DFT results

Compound & Symmetry & System & Method & Remark & Result \\
\hline
GaInPAs & Pmm2 & at 1 GPa & DFT-r2SCAN & - & atomic volume 23.8 Å³/atom \\
ScMnPt$_{2}$ & P4/mmm & -2.4% biaxial strain in the (001) plane & DFT-PBEsol & - & net spin moment 0.96 μB/atom \\
La3Cu2Sn4 & C2/m & -2% biaxial strain in the (100) plane & DFT-PBEsol & - & atomic volume 25.1 Å³/atom \\
Ba$_{2}$ScO$_{4}$ & I4/mmm & - & DFT-PBEsol & - & ΔH$_{f}$ -2.84 eV per atom \\
Fe3Pt4Si & I4/mmm & - & DFT-r2SCAN & - & ΔH$_{f}$ -0.36 eV per atom \\
infinite-layer SrCuO$_{2}$ & P4/mmm & -1.5% uniaxial strain along [001] & optB88-vdW & - & density of states N(E) averaged over approximately E$_{F}$ ± 0.2 eV 0.176 states/eV per atom; mean Fermi speed 6.851 10⁵ m/s \\
C$_{6}$H$_{6}$N$_{2}$O$_{5}$ & P2$_{1}$/c & at 2 GPa & HSE06+D3 & - & longest N–neighbour distance in the first coordination sphere 1.275 Å; volume strain ε$_{V}$ -9.812 % \\
SnZn4Se2Te3 & R3m & - & DFT-HSE06 & - & computed electronic band gap 0.00 eV \\
Sc$_{6}$ZnS$_{2}$ & P$\bar{6}$2m & P-62m order with 0% unlike pairs & DFT-r2SCAN & - & lattice parameter along the a axis 7.319 Å; lattice parameter c 3.709 Å; crystal density 3.853 g/cm³; average distance from each atom to its closest neighbor 2.767 Å \\
CsRbPdH$_{4}$ & I$\bar{4}$m2 & - & DFT-HSE06 & - & ΔH$_{f}$ -0.35 eV per atom \\
PbSn$_{2}$CdTe$_{4}$ & Pmm2 & - & PET-OMAD-S (machine-learned potential) & without LO-TO splitting & highest-frequency Γ mode without LO–TO splitting 117 cm⁻¹ \\
AgZnGaS$_{3}$ & Cm & -2% biaxial strain in the (001) plane & DFT-r2SCAN & - & orientationally averaged effective hole mass (harmonic average) 1.036 m_e; strain energy per atom 5.416 meV per atom; average in-plane normal stress (+ tensile, − compressive) -2.045 GPa \\
Ta$_{2}$Pt$_{9}$Ni & P4/mmm & - & rMGGAC & - & density of states N(E) averaged over approximately E$_{F}$ ± 0.4 eV 0.498 states/eV per atom; spin polarisation in the vicinity of the Fermi level -33.71 %; maximum spin magnetic moment on a single atom 1.065 μ_B \\
Ba3Zn2Ge2 & Immm & - & DFT-HSE06 & - & ΔH$_{f}$ -0.48 eV per atom \\
Mg3RuPd2Si3 & P-62m & - & SCAN & doubtful: it includes the strain energy of another functional's geometry & ΔH$_{f}$ -0.54 eV per atom \\
Ti2FeIr2PdZnGa & I212121 & - & vdW-DF2 & - & net spin moment 0.03 μB/atom \\